Computed values

Task: estimate the HSE06 result for a randomly mixed alloy of La$_{0.25}$Y$_{0.75}$CoO$_3$ in #62.
Answer: computed band-gap energy 2.74 eV

Q: What does HSE06 give for a random alloy of Bi0.25Sb0.75O2 in C2/c?
A: The computed band-gap energy is 2.47 eV.

Task: estimate the r²SCAN+rVV10 result for C14H10MnN6Ni in C2/m.
Answer: computed band-gap energy 1.87 eV

Q: What does HSE06 give for a randomly mixed alloy of Sc$_2$Te$_{1.5}$Se$_{1.5}$ in #70?
A: The computed band-gap energy is 0.86 eV.